Calculated properties

rVV10 predicts that HRhSe2 (Pmn21) has an enthalpy of formation of -0.19 eV atom⁻¹.
SevenNet-0 (machine-learned potential) gives PtNi3Ge2Si2 (Amm2) an enthalpy of formation of -0.35 eV atom⁻¹.
PET-OMat-S (machine-learned potential) predicts that Hg3ZnTe4 (Amm2) has an enthalpy of formation of -0.22 eV atom⁻¹.
DFT-PBEsol gives Mg3Zr (Cmmm) an enthalpy of formation of 0.07 eV atom⁻¹.
r2SCAN+SOC gives In4PN2Sb (Pm) an enthalpy of formation of -0.01 eV atom⁻¹.
PET-OMat-S (machine-learned potential) predicts that Hf4SiC2S (P-6m2) has an enthalpy of formation of -1.09 eV atom⁻¹.
DFT (r2SCAN) gives Cs2Zn3Zr2S8 (P-1) an enthalpy of formation of -1.39 eV atom⁻¹.
OFR2 predicts that Y2AsSe (Pmmn) (remark: doubtful: it includes the strain energy of another functional's geometry) has an enthalpy of formation of -1.88 eV atom⁻¹.